When Mg4TeSe3 (R-3m) is calculated with DFT-r2SCAN, the electronic permittivity by r2SCAN is 6.26.